[DFT-PBEsol] zircon-type scandium phosphate in I41/amd, (110)-oriented surface, 7.0 Å slab: ionization energy = 7.8 eV
[DFT (LDA)] ZrSSe in P3m1, sheet, 3 layers (remark: doubtful): ionization energy = 5.9 eV
[PBE+D3(BJ)] α-lithium oxide, (110)-oriented surface, 8.2 Å slab: ionization energy = 4.8 eV
[PBE+D3(BJ)] Bi3SbTe6 in Cm, 2D sheet, 2-layer (remark: doubtful): ionization energy = 4.9 eV
[DFT (LDA)] indium monoselenide (InSe) in R3m, 2D sheet, 1 ML: ionization energy = 6.2 eV
[DFT-PBE] Al2PAs in R3m, (11-20) surface, 9.9 Å film: ionization energy = 5.5 eV
[PBE+D3(BJ)] InGaSe2 in P63mc, sheet, 1 layer (remark: doubtful): ionization energy = 6.0 eV
[DFT (r2SCAN)] In3NPSb in P3m1, (11-20)-oriented surface, 6.1 Å slab: ionization energy = 4.8 eV